Simulation summary

At the r2SCAN level, LaReBeB3 (Pbam) shows a magnetic moment per atom of 0.00 μB per atom.
According to HSE06, Sr3(SO4)F4 (Pmma) has a magnetic moment per atom of 0.00 μB per atom.
At the r2SCAN level, Tc$_{8}$NiPd (Amm2) shows a magnetic moment per atom of 0.00 μB per atom.
At the r2SCAN level, Sn$_{2}$Ge$_{2}$O$_{7}$ (P-1) shows a magnetic moment per atom of 0.00 μB per atom.
At the r2SCAN level, AlTcN2 (C2) shows a magnetic moment per atom of 0.00 μB per atom.
According to r2SCAN, NdRh6Sb4 (P-6m2) (remark: 4f moments left out) has a magnetic moment per atom of 0.00 μB per atom.
At the r²SCAN+U level, Bi$_{7}$CuNi$_{3}$AsO$_{24}$ (Cmme) (remark: the magnetic order is undecided) shows a magnetic moment per atom of 0.04 μB per atom.
At the r²SCAN+rVV10 level, SrCdSiS$_{4}$ (I-4) shows a magnetic moment per atom of 0.00 μB per atom.
At the r2SCAN level, V$_{2}$W$_{13}$MoSnAs (I4mm) (remark: the magnetic order is undecided) shows a magnetic moment per atom of 0.00 μB per atom.
At the r2SCAN level, TiW$_{5}$Ge$_{2}$ (Pmma) shows a magnetic moment per atom of 0.00 μB per atom.
According to r²SCAN+rVV10, Au (Pmmm) has a magnetic moment per atom of 0.00 μB per atom.
According to r²SCAN+rVV10, Ga$_{4}$Sb$_{3}$As (P6$_{3}$mc) has a magnetic moment per atom of 0.00 μB per atom.